First-principles data

We ran HSE06, on the structure from r2SCAN, of the electrons alone, at long wavelengths on K2Hf(BO3)2 (space group P-3) and found that its birefringence at the HSE06 level is 0.159 and its refractive index from the HSE06 hybrid functional is 1.642. Measurements on TeO2 (P41212) find a size of the birefringence of 0.16 (paratellurite, single crystal, at 589 nm) and a refractive index of 2.27 (at 633 nm). We ran HSE06, on the structure from r2SCAN, of the electrons alone, at long wavelengths on alpha-TeO2 (space group P41212) and found that its birefringence at the HSE06 level is 0.129 and its refractive index from the HSE06 hybrid functional is 2.173. We ran HSE06, on the structure from r2SCAN, of the electrons alone, at long wavelengths on TlClO2 (space group Cmcm, #63) and found that its birefringence at the HSE06 level is 0.187 and its refractive index from the HSE06 hybrid functional is 1.882. We ran HSE06, on the structure from r2SCAN, of the electrons alone, at long wavelengths on SrC4O4 (space group P4/m) and found that its birefringence at the HSE06 level is 0.361 and its refractive index from the HSE06 hybrid functional is 1.715. We ran HSE06, on the structure from r2SCAN, of the electrons alone, at long wavelengths on Hg2Nb2O6Se (space group Fd-3m) and found that its birefringence at the HSE06 level is 0.000 and its refractive index from the HSE06 hybrid functional is 2.514. When Cs2BrCl5 (space group P2/m, #10) is calculated with HSE06, on the structure from r2SCAN+rVV10, of the electrons alone, at long wavelengths, the birefringence at the HSE06 level is 0.632 and the refractive index from the HSE06 hybrid functional is 1.814. When NaSbBr2F2 (space group P-1, #2) is calculated with HSE06, on the structure from r2SCAN, of the electrons alone, at long wavelengths, the birefringence at the HSE06 level is 0.409 and the refractive index from the HSE06 hybrid functional is 1.862. We ran HSE06, on the structure from r2SCAN, of the electrons alone, at long wavelengths on Ca2(O2)F2 (space group P-3m1, #164) and found that its birefringence at the HSE06 level is 0.048 and its refractive index from the HSE06 hybrid functional is 1.548. When half-Heusler lithium zinc arsenide is calculated with HSE06, on the structure from r2SCAN, of the electrons alone, at long wavelengths, the birefringence at the HSE06 level is 0.000 and the refractive index from the HSE06 hybrid functional is 3.419. When magnesium chlorite (Mg(ClO2)2) (space group C2, #5) is calculated with HSE06, on the structure from r2SCAN, of the electrons alone, at long wavelengths, the birefringence at the HSE06 level is 0.168 and the refractive index from the HSE06 hybrid functional is 1.593. When LiTlC4O4 (space group I-4, #82) is calculated with HSE06, on the structure from r2SCAN, of the electrons alone, at long wavelengths, the birefringence at the HSE06 level is 0.171 and the refractive index from the HSE06 hybrid functional is 1.806. As measured, KBO2 (R-3c) has a refractive index of 1.45 (at 589 nm, least principal value). We ran HSE06, on the structure from r2SCAN, of the electrons alone, at long wavelengths on potassium metaborate (KBO2) (space group R-3c, #167) and found that its birefringence at the HSE06 level is 0.102 and its refractive index from the HSE06 hybrid functional is 1.506. We ran HSE06, on the structure from r2SCAN+rVV10, of the electrons alone, at long wavelengths on Li2BeZnSb2 (lithium beryllium zinc antimonide) (space group P-4m2, #115) and found that its birefringence at the HSE06 level is 0.010 and its refractive index from the HSE06 hybrid functional is 3.509.